Computed values

## the reaction CNH* → NH* + C* on Si/Ti-terminated C54-TiSi2(131) (axes a < b < c)
harmonic transition-state theory on rev-vdW-DF2 results
remark: this method missed its lab check on barriers
log₁₀ of the forward rate constant k<sub>f</sub> (s⁻¹) at 200 °C: 0.9
log₁₀ of the forward rate constant k<sub>f</sub> (s⁻¹) at 300 °C: 3.1
log₁₀ of the forward rate constant k<sub>f</sub> (s⁻¹) at 400 °C: 4.7

## cyclo[CCCCCH(O)CH]* → CCHCH(O)CCC* on Mo(110)
harmonic transition-state theory on optB88-vdW//rev-vdW-DF2 results
remark: the same calculation in rev-vdW-DF2 missed its lab check on barriers
log₁₀ of the forward rate constant k<sub>f</sub> (s⁻¹) at 200 °C: 9.0
log₁₀ of the forward rate constant k<sub>f</sub> (s⁻¹) at 300 °C: 9.8
log₁₀ of the forward rate constant k<sub>f</sub> (s⁻¹) at 400 °C: 10.3
300 °C reverse rate constant, log10(k/s⁻¹): 1.8

## CH<sub>2</sub>NH<sub>2</sub>* dissociation into CH<sub>2</sub>* and NH<sub>2</sub>* on the Al-terminated θ-CuAl<sub>2</sub>(001) surface
harmonic transition-state theory on RPBE//rev-vdW-DF2 results
log₁₀ of the forward rate constant k<sub>f</sub> (s⁻¹) at 200 °C: 0.9
log₁₀ of the forward rate constant k<sub>f</sub> (s⁻¹) at 300 °C: 3.2
log₁₀ of the forward rate constant k<sub>f</sub> (s⁻¹) at 400 °C: 4.9
log10(k<sub>rev</sub>/s⁻¹) at 300 °C, per site at unit coverages: -8.2

## the reaction TiBr2* + H* → TiBr* + HBr* on Al-terminated γ-TiAl(110)
harmonic transition-state theory on RPBE//rev-vdW-DF2 results
remark: may include the slab's own magnetism
200 °C forward rate constant per site at unit coverages, log10(k/s⁻¹): -11.0
300 °C forward rate constant per site at unit coverages, log10(k/s⁻¹): -6.8
400 °C forward rate constant per site at unit coverages, log10(k/s⁻¹): -3.7